DFT results

Compound; Functional; Magnetization M [μB per atom]
alpha-MnS; r²SCAN; 0.00